DFT results

r2SCAN + Landauer transport gives S at the asymmetric 52.2° grain boundary (3 -4 0)/(2 -11 10) (Σ75) in fcc Cu (lowest arrangement found, 2.09 solute atoms per nm²) (remark: this method missed its lab check on pure metals' clean boundaries; the solute changed the boundary's structure) an additional specific resistance due to the solute of 0.223 fΩ m², a specific resistance of 0.418 fΩ m², a mean electron reflection probability of 32.8 % and an area-normalized Landauer conductance of 0.7846 ×10¹⁵ S/m².

r2SCAN + Landauer transport gives C at the Σ3 (111) symmetric tilt boundary about [1-10] in bcc Mo (interstitial, 1.45 solute atoms per nm²) (remark: this method missed its lab check on pure metals' clean boundaries; may not be converged) an additional specific resistance due to the solute of 0.055 fΩ m², a specific resistance of 0.842 fΩ m², a mean electron reflection probability of 50.5 % and an area-normalized Landauer conductance of 0.5995 ×10¹⁵ S/m².

PBEsol + Landauer transport gives Ti occupying Al sites at a symmetric tilt boundary in CsCl-type RuAl (Σ = 5, boundary plane (310), tilt axis [001]) (1.18 solute atoms per nm²) (remark: the same calculation in r2SCAN missed its lab check on pure metals' clean boundaries; the solute hardly binds there; the solute's site lies off the boundary plane; may not be converged) an additional specific resistance due to the solute of 0.030 fΩ m², a specific resistance of 2.28 fΩ m², a mean electron reflection probability of 74.9 % and an area-normalized Landauer conductance of 0.3292 ×10¹⁵ S/m².

PBEsol + Landauer transport predicts that Cu at the (10-11)[1-210] symmetric tilt boundary in hexagonal close-packed Ru (substituting for Ru, 1.52 solute atoms per nm²) (remark: the same calculation in r2SCAN missed its lab check on pure metals' clean boundaries; may not be converged) has an additional specific resistance due to the solute of 0.137 fΩ m², a specific resistance of 0.421 fΩ m², a mean electron reflection probability of 40.5 % and an area-normalized Landauer conductance of 0.9623 ×10¹⁵ S/m².

LAK + Landauer transport predicts that C-doped Σ5 (210)[001] symmetric tilt grain boundary in fcc Rh (interstitial, 6.19 solute atoms per nm²) (remark: the same calculation in r2SCAN missed its lab check on pure metals' clean boundaries) has an additional specific resistance due to the solute of 0.244 fΩ m², a specific resistance of 0.546 fΩ m², a mean electron reflection probability of 56.4 % and an area-normalized Landauer conductance of 1.034 ×10¹⁵ S/m².

PBEsol + Landauer transport predicts that L12 Al3Sc Σ5 (310)[001] STGB containing P substituted for Sc (1.89 solute atoms per nm²) (remark: the same calculation in r2SCAN missed its lab check on pure metals' clean boundaries; may not be converged) has an additional specific resistance due to the solute of 0.41 fΩ m², a specific resistance of 2.17 fΩ m², a mean electron reflection probability of 55.8 % and an area-normalized Landauer conductance of 0.2568 ×10¹⁵ S/m².

LAK + Landauer transport predicts that S-doped Σ5 (210)[001] symmetric tilt grain boundary in fcc Ir (substituting for Ir, 3.03 solute atoms per nm²) (remark: the same calculation in r2SCAN missed its lab check on pure metals' clean boundaries; the solute changed the boundary's structure; may not be converged) has an additional specific resistance due to the solute of 0.369 fΩ m², a specific resistance of 0.854 fΩ m², a mean electron reflection probability of 63.3 % and an area-normalized Landauer conductance of 0.7411 ×10¹⁵ S/m².

PBEsol + Landauer transport gives interstitial C at the Σ3 (112)[1-10] symmetric tilt grain boundary in CsCl-type NiAl (2.49 solute atoms per nm²) (remark: the same calculation in r2SCAN missed its lab check on pure metals' clean boundaries) an additional specific resistance due to the solute of 0.222 fΩ m², a specific resistance of 0.502 fΩ m², a mean electron reflection probability of 34.6 % and an area-normalized Landauer conductance of 0.6878 ×10¹⁵ S/m².

PBEsol + Landauer transport predicts that Mg substituting for Cu at the (101)[010] symmetric tilt grain boundary in θ-CuAl2 (4.34 solute atoms per nm²) (remark: the same calculation in r2SCAN missed its lab check on pure metals' clean boundaries; a lower structure of the clean boundary exists; the solute changed the boundary's structure; may not be converged) has an additional specific resistance due to the solute of 0.096 fΩ m², a specific resistance of 0.733 fΩ m², a mean electron reflection probability of 42.6 % and an area-normalized Landauer conductance of 0.5810 ×10¹⁵ S/m².

r2SCAN + Landauer transport predicts that the O interstitial at the 61.9° Σ17 (1 -5 5)/(-7 -1 1) asymmetric GB of CaF2-type CoSi2 (site ranked 1 of 77 from the most stable by a learned potential, 0.99 solute atoms per nm²) (remark: this method missed its lab check on pure metals' clean boundaries; may depend on the cell's size; may not be converged) has an additional specific resistance due to the solute of 0.090 fΩ m², a specific resistance of 3.06 fΩ m², an average electron reflection coefficient, incident from the (1 -5 5) grain of 71.1 %, an average electron reflection coefficient, incident from the (-7 -1 1) grain of 70.7 % and an area-normalized Landauer conductance of 0.2317 ×10¹⁵ S/m².